Within CCSD(T)//ωB97X-D3(BJ), the gas-phase dissociative ionization e⁻ + GeEt2 → GeEt⁺ + C2H5 + 2 e⁻ (remark: not checked against measurements) is found to have a thermochemical onset at 0 K of 9.46 eV.

Within HSE06 hybrid DFT, a B–O defect pair (B_Si–O_C) in 4H-silicon carbide (4H polytype, charge 0, spin 1/2, on the hexagonal site of C and the quasi-cubic site of Si, about Cs symmetry, nucleus: C with 4 Si at 1.88 to 1.92 Å, 4.41 Å from the atom with the most spin) is found to have a smallest-magnitude principal value of the ¹³C hyperfine tensor of 27.6 MHz, an A(¹³C) principal value (second largest in magnitude) of 27.9 MHz, a largest-magnitude principal component of the carbon-13 HFC tensor of 31.4 MHz and a core contribution to A_iso(¹³C) of -0.59 MHz.

Within r2SCAN+rVV10, trimethylaluminium adsorbed on a full inhibitor layer of (dimethylamino)trimethylsilane (bound by SiMe3(NMe2) + H* → SiC3H9* + C2H7N; 2.7 per nm²) on amorphous Al2O3 surface with an OH density of 7.2 nm⁻² (1.11 nm² cell) (remark: one patch of a glass that a learned potential made; the slab has a lower form) is found to have a closest approach of the molecule's Al to any surface O atom of 1.97 Å, an elevation of the precursor's Al above the highest non-hydrogen atom of the undisturbed layer of -1.0 Å and a Q_Bader(adsorbate) of 0.04 e.

Within ωB97M-V//r2SCAN+rVV10, the etch step *Ga + *OH + HF(g) + H2O(g) → *Ga-F + H2O(g) + H2O(g) (HF turning OH into H2O, with H2O as the proton's relay) on GaAs(110), with one OH on each top Ga and one H on each top As (1.35 nm² cell) (remark: not checked against measurements; a better way to the gas may need less; the surface is metastable, as it has a lower form) is found to have a desorption energy of the two gaseous products together of 1.41 eV.

the dissociation of Al(N(CH3)2)(CH3O)* into Al(CH3O)* and N(CH3)2* on Al-terminated Al3Ta(110) was studied in rev-vdW-DF2 (remark: this method puts whole depositions too far uphill), where its reaction energy with each species adsorbed separately equals 0.47 eV.

the aqueous oxidation of the Si-Ge bond of Si(OSiH3)3-GeH3 (a cluster model of SiGe under its native oxide) by peracetic acid (3 further explicit waters, etchant at 1 mol/L, multistep oxidation) was studied in ωB97M-V/C-PCM//B3LYP-D4 (remark: this method missed its lab check), where its Gibbs energy change ΔG for forming the prereaction complex from the separated reactants at 25 °C equals 36.7 kJ mol⁻¹, its ΔG(INT) vs. separated reactants (adduct, 25 °C) equals 90.1 kJ mol⁻¹, its Gibbs energy of the second transition state relative to the separated reactants (Ge-O forms, Si-Ge breaks, O-O breaks and 2 H transfers, 25 °C) equals 100.9 kJ/mol and its ΔG of the product complex vs. separated reactants (25 °C) equals -443.4 kJ mol⁻¹.

Within transition-state theory on rev-vdW-DF2//r2SCAN+rVV10, the reaction [C2H3O2]* + MoO2Cl2 → Cl* + [C2H3O2]MoO2Cl* at a full inhibitor layer of acetic acid (bound by AcOH → C2H3O2* + ½ H2; 6.8 per nm²), less one molecule per cell, on bare Co(0001) (1.47 nm² cell, gas at 10 Pa) (remark: not checked against measurements; a lower path may exist; from a constrained structure, not a true saddle; the product can fall back, so it assumes a further step that takes 1 s; the top may be a constrained point on the way into the layer; with estimated vibrations) is found to have a log10 of the net rate per site in s⁻¹ at 250 °C, for this reaction in the absence of competing ones of -1.1, a log10 of the net rate per site in s⁻¹ at 400 °C, for this reaction in the absence of competing ones of -3.9 and a log10 of the net rate per site in s⁻¹ at 550 °C, for this reaction in the absence of competing ones of -5.6.

Within B2GP-PLYP-D3(BJ)//ωB97X-D3(BJ), electron-impact cracking of HfCl2(NH2)2 gas to HfCl2(NH2)⁺ + NH2 + 2e⁻ (remark: not checked against measurements) is found to have a thermochemical onset at 0 K of 11.71 eV.

The reaction Hacac → acac* + H* (by O-H scission; Hacac = acetylacetone (enol)) on amorphous Ta2O5 surface with an OH density of 4.7 nm⁻² (1.27 nm² cell) was studied in ωB97M-V//r2SCAN+rVV10 (remark: r2SCAN+rVV10 missed its lab check on barriers; one patch of a glass that a learned potential made; the slab has a lower form), where its reaction barrier from the adsorbed state equals 0.33 eV and its apparent activation energy relative to the separated reactants equals -1.11 eV.

Within r2SCAN+rVV10, one CO2 molecule in amorphous organosilica (SiCOH) with a quarter of its siloxane linkages replaced by Si-CH2-Si (represented by Si32C16O48H32) (at one cell's lowest site, centred 2.9 Å from the nearest atom of the undisturbed glass, closest contact O to H 2.66 Å) (remark: not checked against measurements; the glass is a bond-switching model) is found to have a solution energy (relative to the free gas, negative if bound) of -0.41 eV and a ΔZPE of dissolution of 0.02 eV.

Within collision-limit rate theory on PW6B95-D3(BJ)//ωB97X-D3(BJ), the NiH(tmeda)Cl + AlH2Cl product channel of the gas-phase Ni(tmeda)Cl2 + AlH3 reaction (tmeda: tetramethylethylenediamine) (remark: not checked against measurements; no saddle was found, and the real rate may be far lower; a ground state's spin is unsure; the pair may be trapped as a complex) is found to have a base-10 logarithm of an upper limit to the limiting high-pressure rate constant k∞ in cm³ molecule⁻¹ s⁻¹ at 100 °C of -9.7, a base-10 logarithm of an upper limit to the limiting high-pressure rate constant k∞ in cm³ molecule⁻¹ s⁻¹ at 200 °C of -9.5, a base-10 logarithm of an upper limit to the limiting high-pressure rate constant k∞ in cm³ molecule⁻¹ s⁻¹ at 300 °C of -9.4 and a base-10 logarithm of an upper limit to the limiting high-pressure rate constant k∞ in cm³ molecule⁻¹ s⁻¹ at 400 °C of -9.4.

Within RPBE//rev-vdW-DF2, N adatom on the Ru(0001) surface with an initial NH areal density of 9.8 nm⁻² (1.02 nm² cell) (remark: the same calculation in rev-vdW-DF2 missed its lab check on clean surfaces) is found to have a formation energy w.r.t. NH3(g) + H2(g) of 1.38 eV and an E_ads − E_ads(clean surface), positive if weaker of 1.32 eV.

gaseous WCp(CO)2⁻ (triplet, anion of: dicarbonyl(cyclopentadienyl)tungsten) was studied in B2GP-PLYP-D3(BJ)//ωB97X-D3(BJ) (remark: a ground state's spin is unsure), where its singlet–triplet splitting ΔEST (singlet minus triplet, no ZPE) equals -0.20 eV.

The etch step CCl4(g) → CCl (on 3 Si) + 3 Cl (each on 1 Si), with the surface's Si-Si parted (CCl4 breaking its C-Cl bond) on clean Si(100)-p(2×2) with buckled dimers (1.18 nm² cell) was studied in r2SCAN+rVV10 (remark: not checked against measurements), where its reaction energy from the separated reactants to the product equals -6.24 eV.

Ru_3/RuO2(110) (clean surface) (lowest form found, unreacted with the surface) was studied in DFT (PBEsol) (remark: the same calculation in r2SCAN+rVV10 missed its lab check; rests on an intact structure that is metastable against reacting with the surface; the slab's magnetism may be an artefact), where its island binding energy per atom with respect to well-separated adatoms (> 0 if bound) equals 0.99 eV, its dissociation energy for loss of one atom as an isolated adatom equals 1.56 eV, its E_form per atom (vs. bulk metal) equals 2.08 eV and its average binding energy per atom of the supported cluster, free-atom reference (positive = bound) equals 5.69 eV.

[Zn(C4H4O4)(H2O)5](aq) (octahedral, singlet, ligand bound by 1 carboxyl O; ligand, in any protonation state: succinate) was studied in B3LYP-D4/C-PCM with no outer waters, where its highest vibrational wavenumber in the harmonic approximation equals 3826 cm⁻¹.